Simulation summary

formula; system; method; remark; E_mix (reference: SnHfO3 and GeHfO3 sheets of the same type) [meV/atom]
ordered Sn0.5Ge0.5HfO3; 2D slab; CHGNet 0.3.0 (machine-learned potential); doubtful: the cell and its end members may not have kept one structure; -4.258